[PBEsol] ZrPtSi2 (Pmn21), (100) surface, 4.1 Å film: mean distance to the nearest neighbour = 2.498 Å, distance between the film's outermost nuclei = 2.285 Å, shortest distance between two atoms = 2.415 Å
[PBE] rhodium iridium oxide (RhIrO4) (Cmmm), (100) surface, 9.6-Å-thick slab: mean distance to the nearest neighbour = 1.964 Å, distance between the film's outermost nuclei = 8.837 Å, shortest distance between two atoms = 1.917 Å